Computed values

HSE06 hybrid DFT predicts that SnAs2O7 in P63/m, hexagonal has a computed band gap of 4.6 eV.
rev-vdW-DF2 predicts that CN6O in Pnma, orthorhombic (biaxially strained by +0.75% in the (001) plane) has a computed band gap of 3.5 eV.
DFT (PBEsol) predicts that α-Ta2C (biaxially strained by +1.5% in the (11-20) plane) has a computed band gap of 0.0 eV. In experiments on unstrained Ta2C (P-3m1), the band gap is 0 eV (a metal, no gap).
evGW0@PBEsol gives rhombohedral BiAlO3 in R3c (+2% biaxial strain in the (10-10) plane, other dimensions held) (remark: doubtful: the step to a band edge, which was taken from another method's bands, may not hold here) a computed band gap of 4.0 eV.
HSE06 hybrid DFT gives MgLaIrGe2 in F222, orthorhombic (F222-ordered) a computed band gap of 0.0 eV.
HSE06 hybrid DFT predicts that RuTaO4 in P2/c, monoclinic (remark: doubtful) has a computed band gap of 1.5 eV.
HSE06 hybrid DFT gives YNi4Si6 in I-42m, tetragonal a computed band gap of 0.0 eV.
DFT (PBEsol) gives Ca2NbN3 in C2/c, monoclinic (biaxially strained by -3% in the (010) plane, cell otherwise fixed) a computed band gap of 2.0 eV.
HSE06+D3(BJ) gives CH3PbNO in Pnma, orthorhombic a computed band gap of 4.7 eV.
GLLB-SC predicts that In2Al4As3P3 in P3m1 has a computed band gap of 1.7 eV.
r2SCAN meta-GGA gives Cs3CrO8 in I-42m, tetragonal a computed band gap of 2.4 eV.
HSE06 hybrid DFT gives MnAgTl2Te4 in I-42m, tetragonal a computed band gap of 0.0 eV.